DFT results

With LDA, we obtain for ordered Sc₀.₅In₀.₅N in P4/mmm, No. 123 (+1% uniaxial deformation along [001]) an average lateral strain of -0.258 %.
Calculations on GaAlNP in P3m1, No. 156 (+2% uniaxial deformation along [0001]) with PBEsol yield an average lateral strain of -0.395 %.
With PBE, we obtain for NbCrSi in P6̄2m, No. 189 (+0.8% uniaxial deformation along [112̄0]) an average lateral strain of -0.243 %.
Calculations on Ga₂NP in P3m1, No. 156 (+0.75% uniaxial deformation along [112̄0]) with PBE yield an average lateral strain of -0.191 %.